Simulation summary

Crystal & Space group & System & Functional & Remark & Result \\
\hline
trigonal Cr$_3$WMo$_2$C$_6$ & P3m1, No. 156 & neutral point defect V$_\text{C}$ (site 2 of 6), 48-atom supercell & PBEsol+DMFT & - & long-time d-shell moment in the paramagnet (maximum over sites) 0.102 Bohr magnetons; largest equal-time local magnetic moment of any d shell 1.853 Bohr magnetons \\
K2NaTlI4 & P2/m & neutral K vacancy (site 2 of 2), 32-atom cell, from the pure elements & MACE-MPA-0 (machine-learned potential) & - & ΔE$_f$ 2.76 eV \\
orthorhombic BaFeNiP$_2$ & Imm2, No. 44 & - & HSE06 & - & near-Fermi-level density of states (DOS, window half-width ≈ 0.4 eV) 0.377 states/eV per atom; maximum spin magnetic moment on a single atom 2.759 Bohr magnetons \\
cubic copper(I) hexafluoroantimonate & Fm-3m, No. 225 & neutral point defect Cu$_\text{Sb}$, 32-atom supercell & r2SCAN & - & average outward breathing displacement of the defect's nearest neighbours 0.212 angstrom; largest atomic shift in the host crystal 0.212 angstrom \\
ScMoC$_2$ & - & (11-20)-oriented slab, around 8 Å in thickness, indices relative to the ordered structure's axes, outermost Sc exchanged for Hf & HSE06 & - & magnetic moment per atom 0.25 μ_B/atom \\
GeSi11 & P31m & neutral Si vacancy (site 1 of 5), 36-atom cell, Ge-rich & LDA & doubtful: it includes the strain energy of another functional's geometry & ΔE$_f$ 3.72 eV \\
body-centered cubic vanadium & - & point defect Pt$_\text{V}$, 3.12% Pt doping & r2SCAN & - & near-Fermi-level density of states (DOS, window half-width ≈ 0.4 eV) 1.429 states/eV per atom \\
monoclinic Ga$_3$Al$_4$PAs$_6$ & Cm, No. 8 & point defect Si$_\text{Ga}$ (next to 2 As and 2 P), substituted fraction x = 1/6 & PBEsol & doubtful & substitutional energy 1.22 eV \\
rhombohedral ordered Sn$_{0.1875}$Si$_{0.3125}$Ge$_{0.5}$ & R3m, No. 160 & point defect P$_\text{Ge}$ (site 4 of 8), 12.5% P doping & r2SCAN+SOC & - & near-Fermi-level density of states (DOS, window half-width ≈ 0.4 eV) 0.105 states/eV per atom \\
palmierite-type strontium orthovanadate & - & point defect Al$_\text{V}$, 12.5% Al doping & TASK & - & net μ$_{spin}$ per cell 2 Bohr magnetons \\
Zr3Nb2N5 & C2/m & - & PET-OMat-S (machine-learned potential) & - & min. optical phonon freq. at Γ (imag. as negative) 80.84 cm⁻¹ \\
rhombohedral AlSnS$_2$ & R-3m, No. 166 & - & PBEsol & - & atomic volume 20.8 A^3/atom \\